Simulation summary

Calculations on a neutral Ti antisite on the Nb site in titanium niobium carbide (Ti2Nb2C3) [P-1, #2] (28-atom host supercell, chemical potentials taken from the elemental phases) with PBEsol yield an E_f of -0.34 eV.
With PBEsol, we obtain for a neutral S-on-Hg antisite in BeCdHgS3 [P3m1] (24-atom cell, from the pure elements) an E_f of 2.43 eV.
With HSE06, we obtain for a neutral Cu monovacancy in intermetallic MgCu2Zn4 [I4/mmm, #139] (28-atom host supercell, chemical potentials taken from the elemental phases) (remark: doubtful: it includes the strain energy of another functional's geometry) an E_f of 1.05 eV.
With PET-OMat-S (machine-learned potential), we obtain for a neutral Sn vacancy (site 1 of 2) in USn3 [P4/mmm] (32-atom cell, U-rich) an E_f of 0.51 eV.
With r²SCAN+SOC, we obtain for a neutral Sb monovacancy (8-fold site) in strontium zinc antimonide (SrZnSb2) [P4/nmm, #129] (32-atom host supercell, chemical potentials taken from the elemental phases) (remark: doubtful: it includes the strain energy of another functional's geometry) an E_f of 1.20 eV.
Calculations on a neutral Zr interstitial in Zr5AlSn2 [C2/c] (32-atom cell, from the pure elements) with PET-OMat-S (machine-learned potential) yield an E_f of 3.38 eV.
With MACE-MPA-0 (machine-learned potential), we obtain for a neutral Ti monovacancy in intermetallic Ti2WCu [P4/mmm, #123] (32-atom host supercell, chemical potentials taken from the elemental phases) an E_f of 3.01 eV.
Calculations on a neutral In antisite on the As site in ordered In0.25Ga0.75As0.5Sb0.5 [C2, #5] (32-atom host supercell, chemical potentials taken from the elemental phases) with PET-OMAD-S (machine-learned potential) yield an E_f of 1.80 eV.